DFT results

Calculations on carbon incorporated on the nitrogen sublattice in β-trisilicon tetranitride (space group P63/m) (charge 0, spin 1/2, on the N site with 3 Si at a mean 1.73 Å, about C3h symmetry, nucleus: N with 3 Si at 1.73 to 1.74 Å, 2.88 Å from the atom with the most spin, mean of 6 alike) with hybrid DFT (HSE06) yield a principal ¹⁴N hyperfine value (smallest in size) of 1.39 MHz, a principal ¹⁴N hyperfine value (middle in size) of 1.43 MHz, a principal ¹⁴N hyperfine value (largest in size) of 3.89 MHz and a core-polarization part of the isotropic ¹⁴N hyperfine coupling of -0.61 MHz.

With hybrid DFT (HSE06), we obtain for a vacancy of Ga in wurtzite GaN (space group P63mc) (charge -2, spin 1/2, about Cs symmetry, nucleus: N with 3 Ga at 1.84 to 1.85 Å, 3.53 Å from the atom with the most spin, mean of 3 alike) a principal ¹⁴N hyperfine value (smallest in size) of 1.01 MHz, a principal ¹⁴N hyperfine value (middle in size) of 1.02 MHz, a principal ¹⁴N hyperfine value (largest in size) of 4.33 MHz and a core-polarization part of the isotropic ¹⁴N hyperfine coupling of -1.01 MHz.